DFT results

[LDA + Kubo-Greenwood on PBEsol geometries] W (Im-3m), randomly placed Ru atoms on W sites, 6.0 per 100 lattice sites, atoms at rest, averaged over directions: ρ0 = 18.6 micro-ohm cm, ρ_res/c (c = defect concentration) = 3.1 μΩ cm per % of sites